Computed values

At the PBEsol level, BiVSe4 (space group Cmmm) (on the lattice of BiNbSe4) shows a density of states within about 0.2 eV of the Fermi level of 0.739 states/eV per atom, a spin polarisation near the Fermi level of 46.52 % and a largest spin moment on one atom of 0.812 μB.
At the PBEsol level, HfZr2Ti2N5 (space group Immm) (+1% biaxial strain in the (001) plane) shows a computed band gap of 0.0 eV.
At the r²SCAN level, Ti4Ta3VC8 (space group C2/m) (+1.2% uniaxial strain along [001]) shows a volume of 10 Å³ per atom.
According to LDA, Na6CS (space group P-6m2) (remark: doubtful: it includes the strain energy of another functional's geometry) has an energy of formation of 0.2 eV per atom.
According to LDA, KScTi2O6 (space group I-42m) has a computed band gap of 2.0 eV.
According to PBE, CuMnP (space group P4/nmm) has a lattice constant a of 3.488 Å, a lattice constant c of 6.169 Å, a density of 6.614 g/cm³, a mean distance to the nearest neighbour of 2.310 Å, a shortest distance from Mn to its first shell of neighbours of 2.247 Å and a longest distance from Mn to its first shell of neighbours of 2.247 Å.
According to PBEsol, HfZrSi2S8 (space group Pmm2) (at 7.5 GPa) has a lattice constant a of 3.326 Å, a lattice constant b of 4.717 Å, a lattice constant c of 13.47 Å, a density of 4.575 g/cm³, a mean distance to the nearest neighbour of 2.315 Å and a mean distance from the S site to its 2 nearest neighbours of 2.335 Å.
At the LDA (VWN) level, NbCo6Ge4Si2 (space group P-6m2) shows a density of states within about 0.4 eV of the Fermi level of 0.737 states/eV per atom.